Calculated properties

Calculations on a neutral H interstitial in MgCdSSe (space group P3m1) (48-atom cell, from the pure elements) with PET-OMat-S (machine-learned potential) yield a ΔE_f of 1.19 eV. With DFT (PBEsol), we obtain for the (0 1 0) Ni4PtFe2 surface (space group Cm) (5.1 Å thin film) a workfunction of 4.64 eV. With DFT (r2SCAN), we obtain for the (1 0 0) CuPdSrGe2 surface (space group I-4m2) (8.6 Å thin film) an average nearest-neighbour interatomic distance of 2.590 Å, a film thickness t from the outermost nuclear positions of 6.862 Å and a shortest interatomic distance of 2.445 Å. With DFT (r2SCAN), we obtain for a silver dopant on a magnesium site in Bi3Mg4 (space group I-43d) (12.5% Ag substitution) a DOS within ~0.4 eV of E_F of 0.486 states/eV per atom.